near-interface Al_In in an a-Al2O3/a-In3GaZn2O8 stack, 0.7 Å from interface 1 in a-In3GaZn2O8, coordinated by 5 O by HSE (remark: one site in one model; shallow levels aren't counted) => q for E_VBM ≤ EF ≤ E_CBM in a-In3GaZn2O8 0.00 e
near-interface C_O in an a-HfO2/a-In3GaZn2O8 stack, a-In3GaZn2O8 side of interface 1, d = 2.5 Å by HSE (remark: one site in one model; shallow levels aren't counted; includes a wider rearrangement of the stack; its depth differs with its charge) => q for E_VBM ≤ EF ≤ E_CBM in a-In3GaZn2O8 6 e